Simulation summary

crystal; space group; system; functional; result; lab value
KCu4Se3; P4/mmm; +1.2% uniaxial strain along [100]; r²SCAN; "c 9.780 Å; calculated density 5.641 g/cm³; average nearest-neighbor distance ⟨d_NN⟩ 2.560 Å; shortest Cu–neighbor distance in the first coordination shell 2.416 Å; largest Cu–ligand distance in the first coordination shell 2.825 Å; avg. transverse strain ε_T -0.345 %"; unstrained KCu4Se3 (P4/mmm): a = 4.019, c = 9.72 Å
wurtzite AlAs; P6_3mc; -1% biaxial strain in the (10-10) plane; PBEsol; "c 6.527 Å; calculated density 3.734 g/cm³; average nearest-neighbor distance ⟨d_NN⟩ 2.448 Å; shortest As–neighbor distance in the first coordination shell 2.448 Å; largest As–ligand distance in the first coordination shell 2.455 Å; ε_zz (z normal to the (10-10) plane) 0.699 %"; unstrained AlAs (zincblende, F-43m): density 3.7 g/cm³ (298 K)
AlLuO3; P6_3/mmc; -1.5% biaxial strain in the (10-10) plane; r²SCAN; "c 11.32 Å; calculated density 7.431 g/cm³; average nearest-neighbor distance ⟨d_NN⟩ 1.907 Å; shortest Al–neighbor distance in the first coordination shell 1.800 Å; largest Al–ligand distance in the first coordination shell 1.972 Å; ε_zz (z normal to the (10-10) plane) 1.524 %"; "unstrained AlLuO3 (P63/mmc): a = 3.614, c = 10.5 Å; unstrained AlLuO3 (perovskite, Pnma): density 8.3 g/cm³ (single crystal, Ce-activated)"
Ru2TiTa; P4/mmm; -3% biaxial strain in the (100) plane; PBEsol; "c 6.067 Å; calculated density 12.32 g/cm³; average nearest-neighbor distance ⟨d_NN⟩ 2.653 Å; shortest Ti–neighbor distance in the first coordination shell 2.641 Å; largest Ti–ligand distance in the first coordination shell 2.641 Å; ε_zz (z normal to the (100) plane) 4.520 %"; -